DFT results

RPBE//rev-vdW-DF2 gives SiHCH3 on the Ni/Si-terminated NiSi(010) surface (b < a < c setting) (remark: the same calculation in rev-vdW-DF2 missed its lab check; some starts fell apart, so it may be short-lived) an E_f [CH4(g)/SiH4(g)/H2(g) reference] of -0.45 eV.